Relaxed structures from a DFT study of Pt on Al's site in AlN (P63mc)

They can include metastable forms and reference structures, such as a clean host or a free molecule. Learned potentials proposed many of the starting structures, and made any amorphous part.

A periodic cell (Al79N80Pt, charge -3), relaxed in HSE06:
160
Lattice="-12.4285 0 0 6.2142 -5.3817 9.9579 -1.5536 13.4542 0" pbc="T T T"
Al -9.384 1.795 0.011
Al -6.215 1.802 0.003
Al -3.046 1.797 0.011
Al -10.907 4.412 0.044
Al -1.52 4.414 0.046
Al -12.43 7.137 0.002
Pt -12.429 2.223 0.374
N -10.864 -0.922 1.901
N -7.767 -0.896 1.894
N -4.661 -0.892 1.892
N -1.565 -0.922 1.899
N -9.306 1.795 1.925
N -6.214 1.803 1.904
N -3.123 1.798 1.926
N -7.763 4.482 1.898
N -4.665 4.487 1.902
N -9.304 7.189 1.895
N -6.214 7.169 1.884
N -3.121 7.195 1.903
N -0.002 7.188 1.912
N -10.87 9.852 1.894
N -7.761 9.869 1.879
N -4.67 9.854 1.885
N -1.556 9.869 1.902
N -10.835 4.545 1.961
N -1.593 4.547 1.965
Al 0 3.567 2.427
Al -10.838 0.863 2.527
Al -7.763 0.905 2.481
Al -4.665 0.907 2.481
Al -1.592 0.863 2.526
N 0 1.691 2.45
Al -9.329 3.59 2.501
Al -6.214 3.59 2.489
Al -3.1 3.592 2.503
Al -10.867 6.305 2.501
Al -7.768 6.272 2.476
Al -4.658 6.278 2.483
Al -1.563 6.306 2.509
Al -9.312 8.971 2.474
Al -6.216 8.961 2.47
Al -3.112 8.978 2.484
Al -0.002 8.974 2.487
Al -10.874 11.649 2.469
Al -4.663 11.65 2.465
Al -7.765 11.664 2.465
Al -1.555 11.674 2.488
N -9.319 -1.812 4.36
N -6.213 -1.796 4.361
N -3.11 -1.813 4.357
N -0.001 -1.797 4.395
N -7.752 0.902 4.377
N -4.677 0.903 4.377
N -9.314 3.586 4.408
N -6.213 3.587 4.396
N -3.115 3.588 4.411
N -0.001 3.647 4.412
N -7.765 6.271 4.371
N -4.659 6.278 4.384
N -1.561 6.311 4.416
N 1.556 6.307 4.402
N -9.316 8.968 4.365
N -6.214 8.958 4.361
N -3.11 8.974 4.383
N -0.003 8.976 4.386
N -1.631 0.851 4.453
N 1.63 0.851 4.454
Al 0 1.786 4.791
Al -7.778 -0.896 4.94
Al -4.649 -0.894 4.94
Al -1.569 -0.918 4.995
Al 1.567 -0.918 4.996
Al -9.299 1.787 5.002
Al -6.214 1.786 4.99
Al -3.13 1.788 5.002
Al -7.767 4.484 4.984
Al -4.662 4.486 4.988
Al -1.55 4.498 4.973
Al 1.55 4.497 4.971
Al -9.312 7.179 4.974
Al -6.218 7.17 4.969
Al -3.116 7.188 4.992
Al 0.003 7.188 4.994
Al -7.765 9.861 4.959
Al -4.669 9.864 4.969
Al -1.555 9.866 4.987
Al 1.561 9.864 4.97
N -6.212 -3.595 6.829
N -3.105 -3.58 6.846
N 3.106 -3.581 6.847
N -7.799 -0.892 6.806
N -4.628 -0.891 6.805
N 0 1.79 6.815
N -6.22 7.158 6.845
N -0.001 -3.597 6.884
N -1.551 -0.917 6.889
N 1.551 -0.916 6.89
N -6.214 1.776 6.892
N -3.124 1.795 6.898
N 3.124 1.793 6.898
N -7.761 4.477 6.882
N -4.667 4.484 6.885
N -1.563 4.496 6.884
N 1.564 4.491 6.88
N -9.307 7.161 6.85
N -3.119 7.183 6.891
N 0.005 7.184 6.893
Al -6.213 -1.782 7.373
Al -1.543 0.897 7.428
Al 1.544 0.898 7.429
Al 0.001 3.572 7.42
Al -3.12 -1.8 7.47
Al 0 -1.803 7.479
Al 3.12 -1.8 7.471
Al -7.765 0.862 7.503
Al -4.663 0.863 7.503
Al -6.215 3.571 7.478
Al -3.11 3.587 7.47
Al 3.11 3.585 7.47
Al -7.765 6.281 7.47
Al -4.677 6.286 7.486
Al -1.555 6.289 7.472
Al 1.569 6.287 7.479
Al -6.22 8.968 7.489
Al -3.128 8.983 7.494
Al 0.019 8.984 7.494
Al 3.116 8.97 7.49
N -6.214 -1.445 9.122
N -4.472 -4.62 9.275
N 4.473 -4.616 9.277
N -1.546 0.894 9.348
N -0.007 3.574 9.342
N -1.538 -4.466 9.386
N 1.538 -4.462 9.385
N -3.095 -1.789 9.362
N 0.001 -1.786 9.375
N 3.095 -1.786 9.364
N -4.633 0.905 9.395
N 1.546 0.899 9.351
N 4.633 0.903 9.396
N -6.216 3.567 9.375
N -3.095 3.584 9.367
N 3.103 3.585 9.37
N -4.648 6.232 9.377
N 1.538 6.24 9.372
N -7.767 6.255 9.365
N -1.553 6.289 9.369
Al -1.562 -0.901 9.946
Al 1.562 -0.897 9.949
Al -3.098 1.786 9.948
Al -0.002 1.786 9.934
Al -1.547 4.49 9.933
Al 1.544 4.469 9.939
Al -3.123 7.191 9.944
Al 0.015 7.195 9.942
Al 3.109 7.187 9.948
Al 3.102 1.789 9.953
Al -4.657 4.461 9.953
Al 4.661 4.478 9.956
Al -6.216 7.185 9.95

A periodic cell (Al79N80Pt, net moment 3 μB), relaxed in HSE06:
160
Lattice="-12.4285 0 0 6.2142 -5.3817 9.9579 -1.5536 13.4542 0" pbc="T T T"
Al -12.451 1.822 0.01
Al -9.3 1.821 0.009
Al -3.11 1.797 0
Al -10.876 4.485 -0.001
Al -7.759 4.491 0.001
Al -1.561 4.493 0
Al -12.429 7.172 -0.001
Al -9.316 7.164 0.001
Al -6.212 7.177 -0.001
Al -3.115 7.167 0
Al -10.863 9.832 0.006
Al -1.565 9.833 0.007
Pt -12.429 12.558 0.027
Al -9.291 12.563 0.009
Al -6.215 12.559 0.003
Al -3.138 12.564 0.009
N -7.767 -0.899 1.906
N -4.66 -0.895 1.902
N -1.554 -0.898 1.907
N -9.322 1.796 1.907
N -6.216 1.789 1.9
N -3.105 1.791 1.901
N 0 1.797 1.908
N -10.876 4.484 1.9
N -7.766 4.484 1.902
N -4.66 4.481 1.9
N -1.555 4.486 1.901
N -9.321 7.171 1.901
N -6.213 7.175 1.901
N -3.109 7.172 1.901
N 0 7.178 1.9
N -10.873 9.865 1.904
N -7.768 9.867 1.9
N -4.66 9.868 1.901
N -1.555 9.865 1.904
N -10.875 -0.897 2.123
Al -10.875 0.926 2.533
Al -7.77 0.895 2.497
Al -4.66 0.897 2.491
Al -1.551 0.896 2.497
Al -9.321 3.593 2.49
Al -6.214 3.583 2.485
Al -3.105 3.586 2.488
Al -0.002 3.594 2.494
Al -10.877 6.278 2.487
Al -7.766 6.278 2.488
Al -4.661 6.275 2.487
Al -1.553 6.279 2.487
Al -9.319 8.966 2.487
Al -6.214 8.97 2.486
Al -3.11 8.966 2.486
Al 0 8.971 2.495
Al -10.85 11.645 2.531
Al -1.578 11.645 2.531
Al -7.764 11.661 2.491
Al -4.664 11.661 2.492
N -9.307 -1.803 4.423
N -6.213 -1.79 4.389
N -3.109 -1.79 4.389
N -0.015 -1.803 4.424
N -7.77 0.897 4.396
N -4.66 0.897 4.391
N -1.552 0.897 4.397
N 1.552 0.915 4.425
N -9.324 3.589 4.388
N -6.214 3.582 4.381
N -3.104 3.585 4.386
N -0.002 3.591 4.394
N -7.768 6.278 4.388
N -4.66 6.276 4.388
N -1.552 6.278 4.385
N 1.55 6.277 4.385
N -9.323 8.969 4.383
N -6.214 8.972 4.388
N -3.106 8.969 4.383
N 0 8.97 4.395
Al -7.762 -0.895 4.993
Al -4.661 -0.897 4.981
Al -1.56 -0.895 4.994
Al 1.553 -0.897 4.975
Al -9.318 1.8 4.993
Al -6.214 1.792 4.98
Al -3.107 1.793 4.981
Al -0.005 1.801 4.995
Al -7.767 4.479 4.967
Al -4.661 4.476 4.966
Al -1.555 4.486 4.98
Al 1.553 4.486 4.981
Al -9.326 7.177 4.967
Al -6.214 7.176 4.967
Al -3.103 7.177 4.966
Al 0 7.174 4.978
Al -7.773 9.87 4.968
Al -4.656 9.87 4.968
Al -1.556 9.859 4.992
Al 1.555 9.859 4.992
N -6.225 -3.582 6.861
N -3.096 -3.582 6.861
N 0.001 -3.592 6.889
N 3.106 -3.591 6.889
N -7.766 -0.894 6.888
N -4.66 -0.9 6.882
N -1.554 -0.894 6.889
N 1.553 -0.898 6.881
N -6.213 1.79 6.88
N -3.107 1.79 6.88
N -0.003 1.798 6.89
N 3.109 1.794 6.888
N -7.767 4.471 6.86
N -4.661 4.471 6.859
N -1.555 4.485 6.881
N 1.555 4.486 6.882
N -9.331 7.181 6.86
N -6.214 7.176 6.875
N -3.098 7.181 6.859
N 0 7.175 6.877
Al -7.783 6.269 7.425
Al -4.645 6.268 7.425
Al -6.214 8.989 7.427
Al -6.216 -1.793 7.471
Al -3.105 -1.793 7.472
Al 0.001 -1.794 7.467
Al 3.106 -1.793 7.467
Al -7.767 0.898 7.474
Al -4.66 0.895 7.469
Al -1.554 0.898 7.475
Al 1.552 0.896 7.468
Al -6.214 3.586 7.461
Al -3.108 3.584 7.468
Al 0 3.591 7.473
Al 3.107 3.587 7.471
Al -1.553 6.281 7.467
Al 1.553 6.281 7.467
Al -3.108 8.968 7.465
Al 0 8.966 7.473
Al 3.108 8.968 7.465
N -4.661 -4.304 9.3
N -4.508 6.188 9.298
N 4.507 6.189 9.298
N -1.553 -4.484 9.369
N 1.554 -4.484 9.373
N 4.659 -4.483 9.369
N -6.226 -1.774 9.37
N -3.096 -1.774 9.371
N 0.001 -1.796 9.37
N 3.106 -1.793 9.37
N -4.661 0.897 9.37
N -1.547 0.898 9.373
N 1.549 0.891 9.37
N 4.657 0.901 9.373
N -6.215 3.584 9.365
N -3.096 3.566 9.369
N 0.001 3.589 9.372
N 3.094 3.569 9.371
N -1.537 6.279 9.368
N 1.537 6.28 9.368
Al 0.002 -3.587 9.957
Al 1.552 -0.9 9.957
Al -1.553 4.484 9.956
Al 1.553 4.486 9.956

A periodic cell (Al79N80Pt, charge +1, net moment 2 μB), relaxed in HSE06:
160
Lattice="-12.4285 0 0 6.2142 -5.3817 9.9579 -1.5536 13.4542 0" pbc="T T T"
Al -12.479 1.847 0.016
Al -9.271 1.846 0.017
Al -6.204 1.801 0.001
Al -3.118 1.803 0
Al -7.754 4.499 0.009
Al -4.663 4.485 0.009
Al -1.566 4.499 0.002
Al -9.309 7.156 0.007
Al -6.212 7.175 0.01
Al -3.121 7.159 0.009
Al -10.856 9.795 0.018
Al -1.573 9.796 0.017
Al -7.761 9.859 0.005
Al -4.667 9.861 0.005
Al -9.258 12.575 0.018
Al -6.214 12.561 0.003
Al -3.171 12.577 0.018
N -10.874 -0.897 1.844
N -7.757 -0.892 1.903
N -4.66 -0.894 1.902
N -1.564 -0.892 1.902
N -9.31 1.802 1.901
N -6.212 1.794 1.899
N -3.109 1.795 1.899
N -0.01 1.802 1.901
N -10.875 4.482 1.899
N -7.763 4.489 1.912
N -4.661 4.487 1.912
N -1.557 4.486 1.901
N -9.315 7.167 1.911
N -6.213 7.175 1.917
N -3.113 7.169 1.912
N -0.001 7.171 1.899
N -10.872 9.852 1.903
N -7.764 9.864 1.91
N -4.663 9.865 1.91
N -1.556 9.852 1.902
Al -10.875 0.936 2.469
Al -7.76 0.902 2.498
Al -4.66 0.899 2.494
Al -1.561 0.903 2.498
Al -9.32 3.599 2.495
Al -6.212 3.586 2.494
Al -3.107 3.588 2.493
Al -0.004 3.599 2.495
Al -10.876 6.275 2.489
Al -7.761 6.279 2.508
Al -4.665 6.276 2.508
Al -1.554 6.276 2.492
Al -9.314 8.96 2.494
Al -6.213 8.965 2.504
Al -3.115 8.961 2.495
Al 0 8.959 2.497
Al -10.842 11.64 2.47
Al -1.586 11.641 2.469
Al -7.758 11.659 2.496
Al -4.669 11.66 2.496
N -9.331 -1.788 4.362
N -6.215 -1.791 4.391
N -3.106 -1.791 4.391
N 0.009 -1.789 4.362
N -7.768 0.898 4.39
N -4.66 0.897 4.392
N -1.553 0.898 4.389
N 1.552 0.887 4.361
N -9.325 3.586 4.39
N -6.214 3.583 4.393
N -3.104 3.585 4.391
N 0.001 3.587 4.392
N -7.761 6.281 4.426
N -4.668 6.281 4.426
N -1.552 6.276 4.39
N 1.552 6.276 4.388
N -9.324 8.972 4.39
N -6.214 8.962 4.423
N -3.104 8.972 4.391
N 0 8.968 4.39
Al -7.772 -0.894 4.973
Al -4.66 -0.894 4.982
Al -1.549 -0.893 4.973
Al 1.553 -0.896 4.979
Al -9.324 1.79 4.973
Al -6.213 1.789 4.983
Al -3.106 1.792 4.982
Al 0 1.793 4.975
Al -7.769 4.47 4.977
Al -4.658 4.47 4.977
Al -1.553 4.482 4.983
Al 1.552 4.484 4.982
Al -9.334 7.18 4.975
Al -6.214 7.175 5.007
Al -3.095 7.179 4.976
Al 0 7.174 4.978
Al -7.778 9.874 4.976
Al -4.651 9.874 4.976
Al -1.549 9.87 4.974
Al 1.549 9.869 4.973
N -6.228 -3.576 6.872
N -3.093 -3.577 6.873
N 0.003 -3.581 6.873
N 3.104 -3.581 6.873
N -7.777 -0.895 6.871
N -4.66 -0.899 6.882
N -1.544 -0.896 6.871
N 1.552 -0.897 6.873
N -6.215 1.787 6.882
N -3.103 1.785 6.88
N 0.005 1.792 6.874
N 3.1 1.786 6.871
N -7.772 4.464 6.874
N -4.657 4.464 6.875
N -1.553 4.482 6.884
N 1.553 4.485 6.883
N -9.337 7.183 6.872
N -3.092 7.182 6.873
N 0 7.179 6.876
N -6.214 7.175 7.024
Al -7.825 6.244 7.437
Al -4.604 6.244 7.438
Al -6.214 9.037 7.438
Al -6.223 -1.779 7.464
Al -3.097 -1.779 7.467
Al 0.003 -1.791 7.471
Al 3.103 -1.79 7.469
Al -7.774 0.896 7.465
Al -4.658 0.895 7.471
Al -1.546 0.896 7.468
Al 1.55 0.894 7.472
Al -6.215 3.576 7.466
Al -3.097 3.572 7.471
Al 0.001 3.583 7.471
Al 3.096 3.572 7.469
Al -1.541 6.276 7.468
Al 1.542 6.277 7.468
Al -3.098 8.975 7.463
Al 0 8.973 7.462
Al 3.098 8.976 7.462
N -4.661 -4.279 9.34
N -4.487 6.175 9.341
N 4.486 6.176 9.339
N -1.548 -4.481 9.366
N 1.554 -4.484 9.365
N 4.654 -4.48 9.366
N -6.229 -1.764 9.364
N -3.091 -1.765 9.368
N 0.002 -1.793 9.372
N 3.103 -1.789 9.37
N -4.657 0.899 9.372
N -1.542 0.897 9.37
N 1.547 0.89 9.372
N 4.652 0.903 9.368
N -6.215 3.581 9.369
N -3.089 3.561 9.373
N 0.001 3.582 9.373
N 3.087 3.561 9.371
N -1.533 6.273 9.368
N 1.532 6.274 9.368
Pt -6.214 7.177 9.776
Al -4.66 -0.893 9.957
Al -6.216 1.78 9.957

A periodic cell (Al79N80Pt, charge +2, net moment 1 μB), relaxed in HSE06:
160
Lattice="-12.4285 0 0 6.2142 -5.3817 9.9579 -1.5536 13.4542 0" pbc="T T T"
Al -6.203 1.799 0
Al -3.122 1.801 0
Al -12.503 1.875 0.032
Al -9.253 1.871 0.031
Al -10.874 4.495 0.002
Al -7.751 4.504 0.01
Al -4.663 4.485 0.01
Al -1.571 4.501 0.004
Al -12.43 7.145 0.002
Al -9.309 7.156 0.007
Al -6.21 7.176 0.013
Al -3.119 7.16 0.009
Al -10.87 9.758 0.033
Al -1.553 9.765 0.031
Al -7.761 9.853 0.009
Al -4.664 9.857 0.009
Al -9.262 12.58 0.024
Al -6.213 12.558 0
Al -3.163 12.587 0.025
N -10.872 -0.877 1.798
N -7.765 -0.895 1.895
N -4.659 -0.897 1.895
N -1.554 -0.892 1.896
N -9.311 1.806 1.902
N -6.215 1.79 1.896
N -3.107 1.792 1.896
N -0.011 1.808 1.902
N -10.875 4.483 1.9
N -7.764 4.49 1.913
N -4.661 4.486 1.913
N -1.557 4.486 1.901
N -9.315 7.169 1.912
N -6.212 7.177 1.922
N -3.111 7.172 1.913
N -0.001 7.17 1.902
N -10.876 9.85 1.905
N -7.766 9.864 1.911
N -4.659 9.866 1.911
N -1.549 9.853 1.904
Al -7.76 0.903 2.501
Al -4.66 0.898 2.491
Al -1.562 0.905 2.502
Al -10.876 0.954 2.476
Al -9.32 3.606 2.5
Al -6.212 3.584 2.491
Al -3.106 3.586 2.492
Al -0.005 3.607 2.502
Al -10.875 6.275 2.493
Al -7.762 6.279 2.507
Al -4.662 6.275 2.506
Al -1.555 6.275 2.496
Al -9.312 8.958 2.499
Al -6.212 8.968 2.503
Al -3.114 8.96 2.5
Al 0 8.951 2.508
Al -10.841 11.636 2.471
Al -1.585 11.638 2.471
Al -7.757 11.659 2.494
Al -4.668 11.66 2.494
N -9.336 -1.787 4.356
N -6.217 -1.787 4.386
N -3.102 -1.787 4.387
N 0.014 -1.787 4.356
N -7.77 0.897 4.388
N -4.659 0.896 4.388
N -1.551 0.898 4.389
N 1.552 0.886 4.36
N -9.325 3.586 4.392
N -6.215 3.579 4.39
N -3.103 3.583 4.39
N 0.002 3.588 4.394
N -7.761 6.282 4.432
N -4.666 6.28 4.43
N -1.552 6.275 4.395
N 1.553 6.276 4.393
N -9.326 8.973 4.394
N -6.213 8.97 4.425
N -3.102 8.972 4.395
N -0.001 8.966 4.396
Al -7.774 -0.892 4.972
Al -4.659 -0.893 4.979
Al -1.547 -0.891 4.974
Al 1.553 -0.893 4.984
Al -9.323 1.79 4.975
Al -6.212 1.785 4.98
Al -3.106 1.79 4.981
Al -0.001 1.794 4.978
Al -7.767 4.465 4.971
Al -4.658 4.463 4.968
Al -1.553 4.479 4.983
Al 1.552 4.483 4.984
Al -9.335 7.18 4.975
Al -6.212 7.181 4.981
Al -3.093 7.179 4.976
Al 0 7.171 4.982
Al -7.781 9.88 4.97
Al -4.647 9.88 4.971
Al -1.547 9.87 4.976
Al 1.547 9.87 4.975
N -6.232 -3.57 6.87
N -3.091 -3.571 6.873
N 0.001 -3.582 6.876
N 3.104 -3.582 6.874
N -7.78 -0.896 6.869
N -4.66 -0.899 6.879
N -1.541 -0.895 6.871
N 1.552 -0.897 6.874
N -6.216 1.78 6.879
N -3.103 1.784 6.88
N 0.006 1.792 6.875
N 3.1 1.786 6.873
N -7.767 4.461 6.873
N -4.659 4.458 6.871
N -1.553 4.48 6.884
N 1.555 4.483 6.884
N -9.328 7.18 6.882
N -3.098 7.177 6.883
N 0.001 7.175 6.882
N -6.211 7.189 7.026
Al -7.81 6.24 7.394
Al -4.615 6.234 7.396
Al -6.216 9.054 7.399
Al -6.225 -1.771 7.459
Al -3.095 -1.771 7.461
Al 0.003 -1.791 7.473
Al 3.102 -1.79 7.471
Al -7.776 0.894 7.464
Al -4.657 0.894 7.468
Al -1.544 0.897 7.467
Al 1.55 0.894 7.474
Al -6.213 3.563 7.461
Al -3.096 3.568 7.466
Al 0.002 3.582 7.471
Al 3.097 3.571 7.464
Al -1.542 6.27 7.461
Al 1.545 6.272 7.462
Al -3.099 8.976 7.459
Al -0.001 8.971 7.461
Al 3.098 8.979 7.459
N -4.671 -4.288 9.339
N -7.828 6.186 9.341
N -4.593 6.17 9.341
N -1.563 -4.488 9.367
N 1.552 -4.491 9.363
N 4.665 -4.482 9.365
N -6.227 -1.76 9.361
N -3.094 -1.763 9.365
N 0 -1.795 9.374
N 3.102 -1.793 9.371
N -4.655 0.898 9.37
N -1.542 0.901 9.37
N 1.549 0.893 9.375
N 4.65 0.901 9.367
N -6.213 3.562 9.366
N -3.096 3.571 9.371
N 0.003 3.585 9.375
N 3.1 3.576 9.37
N -1.553 6.268 9.366
N 1.559 6.271 9.367
Pt -6.206 7.236 9.725

A periodic cell (Al79N80Pt, charge +2, net moment 1 μB), relaxed in HSE06:
160
Lattice="-12.4285 0 0 6.2142 -5.3817 9.9579 -1.5536 13.4542 0" pbc="T T T"
Al -6.204 1.798 0
Al -3.123 1.801 0
Al -12.504 1.875 0.032
Al -9.254 1.87 0.031
Al -10.875 4.495 0.002
Al -7.752 4.503 0.01
Al -4.663 4.485 0.01
Al -1.572 4.501 0.004
Al -12.43 7.145 0.002
Al -9.309 7.156 0.007
Al -6.21 7.176 0.013
Al -3.119 7.161 0.009
Al -10.869 9.757 0.033
Al -1.553 9.766 0.031
Al -7.761 9.853 0.009
Al -4.664 9.857 0.009
Al -9.261 12.579 0.024
Al -6.213 12.558 0
Al -3.163 12.588 0.025
N -10.872 -0.877 1.798
N -7.765 -0.895 1.895
N -4.659 -0.898 1.895
N -1.554 -0.892 1.896
N -9.311 1.806 1.901
N -6.215 1.79 1.896
N -3.108 1.791 1.896
N -0.012 1.808 1.902
N -10.875 4.483 1.901
N -7.764 4.49 1.913
N -4.661 4.486 1.913
N -1.557 4.486 1.901
N -9.316 7.169 1.912
N -6.212 7.176 1.922
N -3.111 7.172 1.913
N -0.001 7.169 1.902
N -10.876 9.85 1.905
N -7.766 9.864 1.911
N -4.66 9.866 1.911
N -1.549 9.853 1.904
Al -7.76 0.903 2.501
Al -4.66 0.898 2.491
Al -1.562 0.905 2.503
Al -10.877 0.954 2.476
Al -9.32 3.605 2.5
Al -6.212 3.584 2.491
Al -3.107 3.586 2.492
Al -0.005 3.607 2.502
Al -10.875 6.275 2.493
Al -7.762 6.279 2.507
Al -4.662 6.275 2.506
Al -1.555 6.275 2.496
Al -9.312 8.958 2.5
Al -6.212 8.968 2.503
Al -3.114 8.96 2.5
Al 0 8.951 2.508
Al -10.841 11.635 2.471
Al -1.585 11.638 2.471
Al -7.757 11.658 2.494
Al -4.668 11.66 2.494
N -9.336 -1.787 4.356
N -6.217 -1.787 4.387
N -3.103 -1.788 4.387
N 0.014 -1.787 4.357
N -7.77 0.897 4.388
N -4.659 0.896 4.388
N -1.551 0.898 4.389
N 1.552 0.886 4.36
N -9.325 3.585 4.392
N -6.215 3.579 4.39
N -3.103 3.583 4.39
N 0.002 3.587 4.394
N -7.761 6.282 4.432
N -4.666 6.28 4.43
N -1.552 6.275 4.395
N 1.553 6.276 4.393
N -9.326 8.972 4.394
N -6.214 8.97 4.425
N -3.102 8.972 4.395
N -0.001 8.966 4.396
Al -7.774 -0.893 4.972
Al -4.66 -0.893 4.979
Al -1.547 -0.891 4.974
Al 1.553 -0.894 4.984
Al -9.323 1.79 4.975
Al -6.213 1.785 4.98
Al -3.107 1.79 4.981
Al -0.001 1.794 4.978
Al -7.767 4.464 4.971
Al -4.658 4.462 4.968
Al -1.553 4.479 4.983
Al 1.552 4.483 4.984
Al -9.335 7.18 4.975
Al -6.212 7.181 4.981
Al -3.093 7.179 4.976
Al 0 7.171 4.982
Al -7.781 9.88 4.97
Al -4.647 9.88 4.971
Al -1.547 9.87 4.976
Al 1.547 9.87 4.975
N -6.232 -3.57 6.869
N -3.091 -3.571 6.873
N 0.001 -3.583 6.876
N 3.104 -3.582 6.874
N -7.78 -0.896 6.869
N -4.66 -0.9 6.879
N -1.541 -0.895 6.871
N 1.552 -0.897 6.875
N -6.216 1.78 6.879
N -3.103 1.783 6.88
N 0.006 1.792 6.875
N 3.099 1.786 6.873
N -7.767 4.461 6.874
N -4.659 4.457 6.871
N -1.553 4.479 6.884
N 1.555 4.483 6.884
N -9.328 7.18 6.882
N -3.098 7.177 6.883
N 0.001 7.175 6.882
N -6.211 7.189 7.026
Al -7.81 6.24 7.394
Al -4.614 6.234 7.396
Al -6.217 9.054 7.399
Al -6.225 -1.771 7.46
Al -3.096 -1.772 7.461
Al 0.003 -1.791 7.473
Al 3.102 -1.79 7.471
Al -7.776 0.894 7.464
Al -4.657 0.894 7.468
Al -1.544 0.897 7.467
Al 1.55 0.894 7.475
Al -6.213 3.563 7.461
Al -3.096 3.568 7.466
Al 0.002 3.581 7.471
Al 3.097 3.571 7.464
Al -1.542 6.27 7.461
Al 1.545 6.273 7.462
Al -3.1 8.976 7.459
Al -0.001 8.971 7.461
Al 3.098 8.979 7.459
N -4.673 -4.289 9.339
N -7.827 6.188 9.341
N -4.592 6.168 9.341
N -1.564 -4.488 9.367
N 1.552 -4.491 9.363
N 4.664 -4.481 9.365
N -6.227 -1.76 9.361
N -3.095 -1.764 9.365
N 0 -1.795 9.374
N 3.102 -1.793 9.371
N -4.655 0.898 9.371
N -1.542 0.9 9.37
N 1.549 0.893 9.375
N 4.65 0.901 9.367
N -6.213 3.563 9.366
N -3.095 3.57 9.371
N 0.004 3.585 9.375
N 3.1 3.577 9.37
N -1.553 6.267 9.366
N 1.559 6.271 9.367
Pt -6.204 7.235 9.725

A periodic cell (Al79N80Pt, charge +1, net moment 2 μB), relaxed in HSE06:
160
Lattice="-12.4285 0 0 6.2142 -5.3817 9.9579 -1.5536 13.4542 0" pbc="T T T"
Al -12.479 1.847 0.017
Al -9.271 1.846 0.017
Al -6.204 1.801 0.001
Al -3.118 1.803 0.001
Al -10.875 4.489 -0.001
Al -7.753 4.499 0.009
Al -4.663 4.485 0.01
Al -1.566 4.499 0.003
Al -12.43 7.162 -0.001
Al -9.309 7.157 0.007
Al -6.211 7.175 0.01
Al -3.12 7.159 0.009
Al -10.856 9.795 0.019
Al -1.573 9.797 0.018
Al -7.76 9.86 0.005
Al -4.667 9.861 0.005
Al -9.258 12.576 0.019
Al -6.214 12.562 0.004
Al -3.17 12.577 0.018
N -10.874 -0.897 1.845
N -7.756 -0.892 1.903
N -4.66 -0.893 1.903
N -1.564 -0.891 1.902
N -9.31 1.802 1.902
N -6.212 1.795 1.9
N -3.109 1.796 1.899
N -0.01 1.803 1.901
N -10.875 4.482 1.899
N -7.763 4.49 1.913
N -4.661 4.487 1.913
N -1.556 4.486 1.902
N -9.315 7.167 1.912
N -6.212 7.175 1.917
N -3.113 7.169 1.913
N -0.001 7.172 1.9
N -10.872 9.852 1.903
N -7.764 9.865 1.911
N -4.663 9.866 1.911
N -1.555 9.853 1.902
Al -10.875 0.937 2.469
Al -7.76 0.902 2.498
Al -4.66 0.9 2.494
Al -1.561 0.903 2.498
Al -9.32 3.599 2.495
Al -6.212 3.586 2.495
Al -3.106 3.588 2.493
Al -0.003 3.6 2.496
Al -10.876 6.275 2.49
Al -7.761 6.279 2.509
Al -4.665 6.277 2.508
Al -1.554 6.276 2.493
Al -9.313 8.96 2.495
Al -6.213 8.965 2.505
Al -3.114 8.961 2.496
Al 0 8.959 2.497
Al -10.842 11.64 2.47
Al -1.586 11.641 2.47
Al -7.758 11.659 2.496
Al -4.669 11.66 2.496
N -9.331 -1.788 4.363
N -6.215 -1.791 4.391
N -3.106 -1.791 4.391
N 0.009 -1.788 4.363
N -7.768 0.899 4.391
N -4.66 0.897 4.392
N -1.553 0.898 4.39
N 1.553 0.887 4.362
N -9.325 3.586 4.391
N -6.214 3.583 4.393
N -3.104 3.586 4.392
N 0.001 3.588 4.392
N -7.761 6.282 4.427
N -4.667 6.282 4.427
N -1.552 6.276 4.391
N 1.552 6.276 4.389
N -9.324 8.972 4.391
N -6.214 8.963 4.424
N -3.104 8.972 4.391
N 0 8.968 4.39
Al -7.771 -0.894 4.973
Al -4.66 -0.894 4.983
Al -1.549 -0.893 4.974
Al 1.553 -0.895 4.98
Al -9.323 1.79 4.974
Al -6.213 1.789 4.983
Al -3.106 1.792 4.982
Al 0 1.793 4.975
Al -7.769 4.47 4.977
Al -4.658 4.47 4.977
Al -1.552 4.482 4.983
Al 1.552 4.484 4.983
Al -9.333 7.18 4.975
Al -6.214 7.175 5.008
Al -3.095 7.18 4.976
Al 0 7.174 4.978
Al -7.777 9.874 4.976
Al -4.651 9.874 4.977
Al -1.549 9.87 4.974
Al 1.549 9.87 4.973
N -6.228 -3.576 6.872
N -3.093 -3.576 6.873
N 0.003 -3.581 6.874
N 3.104 -3.58 6.873
N -7.777 -0.895 6.871
N -4.659 -0.899 6.883
N -1.543 -0.896 6.872
N 1.553 -0.897 6.873
N -6.215 1.787 6.883
N -3.103 1.785 6.88
N 0.005 1.792 6.874
N 3.1 1.786 6.872
N -7.772 4.464 6.875
N -4.657 4.464 6.876
N -1.552 4.483 6.884
N 1.554 4.485 6.883
N -9.337 7.183 6.872
N -3.091 7.182 6.873
N 0 7.179 6.876
N -6.214 7.175 7.025
Al -7.825 6.245 7.437
Al -4.604 6.244 7.438
Al -6.214 9.037 7.438
Al -6.223 -1.779 7.465
Al -3.097 -1.779 7.467
Al 0.003 -1.791 7.471
Al 3.103 -1.79 7.47
Al -7.774 0.897 7.466
Al -4.658 0.895 7.471
Al -1.546 0.896 7.468
Al 1.551 0.894 7.473
Al -6.214 3.576 7.467
Al -3.097 3.572 7.472
Al 0.002 3.583 7.472
Al 3.096 3.572 7.469
Al -1.541 6.276 7.468
Al 1.542 6.277 7.468
Al -3.098 8.975 7.463
Al 0 8.973 7.463
Al 3.098 8.976 7.463
N -4.661 -4.279 9.34
N -4.487 6.176 9.341
N 4.486 6.176 9.339
N -1.548 -4.481 9.367
N 1.554 -4.484 9.365
N 4.654 -4.479 9.366
N -6.229 -1.764 9.364
N -3.09 -1.764 9.368
N 0.003 -1.792 9.373
N 3.103 -1.789 9.37
N -4.657 0.899 9.372
N -1.542 0.897 9.37
N 1.547 0.89 9.373
N 4.652 0.903 9.368
N -6.215 3.581 9.369
N -3.089 3.561 9.373
N 0.001 3.582 9.373
N 3.088 3.562 9.371
N -1.532 6.273 9.369
N 1.533 6.274 9.369
Pt -6.214 7.177 9.777
